{"formula": "Mn6NiPdN2", "sg": "P4/mmm, #123", "xc": "r2SCAN", "shear modulus G [GPa]": 80, "elastic modulus (E) [GPa]": 201}
{"formula": "MnPdO4", "sg": "P21/c, #14", "xc": "r²SCAN+U", "shear modulus G [GPa]": 116, "elastic modulus (E) [GPa]": 296}
{"formula": "BaSrAuN", "sg": "Cmcm", "xc": "r2SCAN", "shear modulus G [GPa]": 19, "elastic modulus (E) [GPa]": 50}
{"formula": "Mn2TiO6", "sg": "P-31m, #162", "xc": "r2SCAN", "shear modulus G [GPa]": 137, "elastic modulus (E) [GPa]": 348}
{"formula": "Rh2CrSn", "sg": "I4/mmm", "xc": "r2SCAN", "shear modulus G [GPa]": 93, "elastic modulus (E) [GPa]": 240}
{"formula": "Rb2BaCl6", "sg": "P-1, #2", "xc": "r²SCAN+rVV10", "shear modulus G [GPa]": 8, "elastic modulus (E) [GPa]": 22}
{"formula": "PbF2", "sg": "Fm-3m", "xc": "r2SCAN", "shear modulus G [GPa]": 25, "elastic modulus (E) [GPa]": 67, "experiment": "shear modulus 22.97 GPa (fluorite, single crystal, 300 K, Hill average of single-crystal constants, ultrasonic pulse), Young's modulus 60.6 GPa (β)"}
{"formula": "silicon phosphide (SiP)", "sg": "P63/mmc, #194", "xc": "r²SCAN+rVV10", "shear modulus G [GPa]": 31, "elastic modulus (E) [GPa]": 75}